Computed values

MnSnO4 (space group Cmmm, orthorhombic) was studied in HSE06, where its calculated electronic band gap equals 2.35 eV.
Within r²SCAN, LaCoSb (space group Cmcm) is found to have a Sb 5s PDOS per atom integrated over occupied states of 1.5, an occupied Sb 5s band center relative to the Fermi level of -9.83 eV, a Sb 5p PDOS per atom integrated over occupied states of 3.8 and an occupied Sb 5p band center relative to the Fermi level of -3.11 eV.
Within r²SCAN, CdZnO2 (space group P3m1, trigonal) is found to have an energy above hull (E_hull) of 110 meV atom⁻¹, a cohesive energy of 3.39 eV/atom and a density ρ of 6.78 g/cc.
Within r2SCAN+rVV10, LaBi3Te6 (space group P21/m, monoclinic) is found to have a K_0 of 33 GPa.
Within r²SCAN, La3Co2B2N3 (space group I4/mmm, tetragonal) is found to have a B 2p PDOS per atom integrated over occupied states of 2.2, an occupied B 2p band center relative to the Fermi level of -3.84 eV, a N 2p PDOS per atom integrated over occupied states of 3.9 and an occupied N 2p band center relative to the Fermi level of -2.91 eV.
Within r²SCAN, V6PdAl (space group Pm-3) is found to have a ratio of absorption cross-section to particle volume for a small sphere suspended in water at wavelengths of 400 to 700 nm of 11 μm²/μm³ and a ratio of absorption cross-section to particle volume for a small sphere suspended in water at wavelengths of 700 to 1350 nm of 3.1 μm²/μm³.
Within r²SCAN, Ca2Pt2GaSn3 (space group Cm) is found to have a Fermi-level density of states g(E_F) in the presence of SOC of 0.32 per eV per atom.
TlMnAsI6 (space group P312, trigonal) was studied in r2SCAN+U+rVV10 shifted to the HSE06 gap, where its calculated absorption onset relative to the band gap equals 0.21 eV, its energy at which direct absorption first reaches 10 per micrometre equals 2.89 eV, its direct optical absorption coefficient α at λ = 589 nm equals 0.00 per μm and its ideal solar cell efficiency for a 0.5 μm thick absorber with direct absorption only equals 10.5 %.
KTlFeCl5 (space group C2/c, monoclinic) was studied in r2SCAN+U+rVV10, where its net magnetization equals 0.00 μ_B/atom.
Ag4GaAl3 (space group C2/m) was studied in r²SCAN, where its unscreened Drude ħω_p equals 7.57 eV, its lowest unscreened intraband plasma energy over electric-field directions equals 6.47 eV, its lowest plasmon energy ħω_pl equals 12.41 eV, its plasmonic quality factor −ε_1/ε_2 at 633 nm equals 0.94, its solar absorptance α_s (opaque) equals 20 % and its daylight transmission at 10 nm thickness equals 21 %.
BaPd2Al (space group Pmmn) was studied in r²SCAN, where its ratio of absorption cross-section to particle volume for a small sphere suspended in water at wavelengths of 400 to 700 nm equals 27 μm²/μm³ and its ratio of absorption cross-section to particle volume for a small sphere suspended in water at wavelengths of 700 to 1350 nm equals 4.2 μm²/μm³.
Zn2OS (space group I-42d) was studied in r²SCAN, where its first-order pressure coefficient of the electronic gap equals 31.9 meV/GPa, its calculated band gap volume deformation potential equals -3.45 eV, its calculated rate of change of the minimum vertical gap with the natural logarithm of volume equals -3.45 eV and its bulk modulus (K) equals 108 GPa.